Calculated properties

| Formula | Space group | System | Method | Remark | Result |
|---|---|---|---|---|---|
| cubic NbSi | P2_13 | neutral H interstitial (H_i), Si-rich limit, 32-atom supercell | TM | doubtful: it includes the strain energy of another functional's geometry | formation energy E_f -0.39 eV |
| orthorhombic SrCuO2 | - | Pd incorporated on the Cu sublattice (Pd_Cu), substitution level 1/8 | r2SCAN | - | average DOS within approximately ±0.4 eV of the Fermi level 0.175 states/eV per atom |
| rhombohedral Ca2LuSbO6 | R-3 | - | MACE-MPA-0 (machine-learned potential) | - | mean atomic volume 13.3 A^3/atom |
| A15 V3Ir | - | Zn incorporated on the Ir sublattice (Zn_Ir), substitution level 1/8 | r2SCAN+SOC | - | average DOS within approximately ±0.4 eV of the Fermi level 0.787 states/eV per atom |